According to PBE+U, LiZnCoF6 (lithium zinc cobalt fluoride) in P42nm has a largest spin moment on one atom of 3.270 μB.